Simulation summary

formula; case; theory; remark; 0 K thermochemical limit for the reaction [eV]
gas-phase ion-pair formation e⁻ + GeCl3(OEt) → GeCl3⁻ + OEt⁺ (rearranged) + e⁻; -; CCSD(T)//ωB97X-D3(BJ); not checked against measurements; 6.32
the gas-phase dissociative ionization e⁻ + BCl(NMe2)2 → BCl(NMe2) + NMe2⁺ (rearranged) + 2 e⁻; -; r2SCAN-D4//ωB97X-D3(BJ); not checked against measurements; 10.34
appearance of Cl⁺ from gaseous ZrCl3(OAc) under electron impact (co-products: ZrCl2(OAc) + 2 e⁻); -; CCSD(T)//ωB97X-D3(BJ); not checked against measurements; 17.64
gas-phase dissociative ionization e⁻ + Cr(CO)5(SMe2) → Cr(CO)4(SMe2)⁺ + CO + 2 e⁻; -; B2GP-PLYP-D3(BJ)//ωB97X-D3(BJ); "not checked against measurements; the double hybrid and the other functionals disagree; a ground state's spin is unsure"; 9.82
gas-phase ion-pair formation e⁻ + Mg(EtCp)(OH) → Mg(EtCp)⁺ + OH⁻ + e⁻; -; ωB97M-V//ωB97X-D3(BJ); not checked against measurements; 9.31
the gas-phase dissociative ionization e⁻ + FeCp(OH) → FeCp + OH⁺ + 2 e⁻; -; CCSD(T)//ωB97X-D3(BJ); "not checked against measurements; a ground state's spin is unsure"; 17.50
gas-phase dissociative ionization e⁻ + AsH(NEtMe)2 → As(NEtMe)2 + H⁺ + 2 e⁻; -; B2GP-PLYP-D3(BJ)//ωB97X-D3(BJ); not checked against measurements; 16.37
the gas-phase dissociative ionization e⁻ + Se(OiPr)2 → Se(OiPr) + OiPr⁺ (rearranged) + 2 e⁻; -; PBE0-D3(BJ)//ωB97X-D3(BJ); not checked against measurements; 8.01
gas-phase dissociative electron attachment e⁻ + Se(NHMe)(NEtMe) → Se(NEtMe)⁻ + NHMe; -; PBE0-D3(BJ)//ωB97X-D3(BJ); not checked against measurements; 0.56
gas-phase dissociative ionization e⁻ + SiCl3(hfac) → SiCl3⁺ + hfac + 2 e⁻; hfac: hexafluoroacetylacetonato; PBE0-D3(BJ)//ωB97X-D3(BJ); not checked against measurements; 11.94
gas-phase ion-pair formation e⁻ + Zr(NH2)3(NMe2) → Zr(NH2)2(NMe2)⁺ + NH2⁻ + e⁻; -; CCSD(T)//ωB97X-D3(BJ); not checked against measurements; 9.08
the gas-phase dissociative electron attachment e⁻ + IrCp(CO) → Ir(CO)⁻ + Cp; -; CCSD(T)//ωB97X-D3(BJ); "not checked against measurements; a ground state's spin is unsure"; 1.75
gas-phase dissociative ionization e⁻ + Zr(OMe)3(OSiMe3) → Zr(OMe)2(OSiMe3) + OCH3⁺ (rearranged) + 2 e⁻; -; ωB97M-V//ωB97X-D3(BJ); not checked against measurements; 12.03
gas-phase dissociative ionization e⁻ + WHEt5 → WEt5⁺ + H + 2 e⁻; -; PBE0-D3(BJ)//ωB97X-D3(BJ); not checked against measurements; 7.96
gas-phase dissociative electron attachment e⁻ + Ti(GeH3)(NMe2)3 → Ti(GeH3)(NMe2)2⁻ + NMe2; -; ωB97M-V//ωB97X-D3(BJ); not checked against measurements; 2.51
gas-phase dissociative ionization e⁻ + MgCp(OSiMe3) → MgCp + OSiMe3⁺ (rearranged) + 2 e⁻; -; PBE0-D3(BJ)//ωB97X-D3(BJ); not checked against measurements; 10.78